DFT results

crystal; symmetry; method; N(E) within ~0.4 eV of EF [states/eV per atom]
Mo2Ru3Si3Ge2; P2/m; DFT (LDA); 0.629